DFT results

Hg3ZnS2Te2 [Pmm2] (+2.4% biaxial strain in the (001) plane, other dimensions held) was studied in PET-OMat-S+D3(BJ) (machine-learned potential) (remark: without LO-TO splitting), where its maximum zone-center phonon frequency (no LO-TO splitting) equals 232 cm^-1.
MgHg2SSe2 [Cmc21] was studied in PET-OMat-S (machine-learned potential) (remark: without LO-TO splitting), where its maximum zone-center phonon frequency (no LO-TO splitting) equals 333 cm^-1.
tetragonal CsKSe [P42/mmc, #131] was studied in MACE-MPA-0 (machine-learned potential) (remark: without LO-TO splitting), where its maximum zone-center phonon frequency (no LO-TO splitting) equals 127 cm^-1.
Within r²SCAN, monoclinic Cd2ZnSeTe2 [Cm, #8] (remark: without LO-TO splitting) is found to have a maximum zone-center phonon frequency (no LO-TO splitting) of 202 cm^-1.
Within PET-OMat-S (machine-learned potential), tetragonal CuAgMnSiTe4 [I-4, #82] (remark: without LO-TO splitting) is found to have a maximum zone-center phonon frequency (no LO-TO splitting) of 321 cm^-1.
Within MACE-MPA-0 (machine-learned potential), rhombohedral SrMgS2O8 [R-3, #148] ((0001) plane strained biaxially by +1.5%) (remark: without LO-TO splitting) is found to have a maximum zone-center phonon frequency (no LO-TO splitting) of 1106 cm^-1.
Within PET-OMat-S (machine-learned potential), tetragonal RuAl7 [P4/mmm, #123] (remark: without LO-TO splitting) is found to have a maximum zone-center phonon frequency (no LO-TO splitting) of 350 cm^-1.
InAl3AsSb3 [R3m] (on the lattice of InAl3PSb3) was studied in HSE06 (remark: without LO-TO splitting), where its maximum zone-center phonon frequency (no LO-TO splitting) equals 348 cm^-1.
Sn2GeSi [Pmm2] was studied in GGA-PBEsol (remark: without LO-TO splitting), where its maximum zone-center phonon frequency (no LO-TO splitting) equals 338 cm^-1.
cubic KMgRhH6 [F-43m, #216] was studied in r²SCAN (remark: without LO-TO splitting), where its maximum zone-center phonon frequency (no LO-TO splitting) equals 1952 cm^-1.
cubic TiNbAl4 [F-43m, #216] (using the LuNbAl4 cell parameters) was studied in MACE-MPA-0 (machine-learned potential) (remark: without LO-TO splitting), where its maximum zone-center phonon frequency (no LO-TO splitting) equals 377 cm^-1.
Na2LiTlI4 [Cmmm] was studied in LDA (remark: without LO-TO splitting), where its maximum zone-center phonon frequency (no LO-TO splitting) equals 209 cm^-1.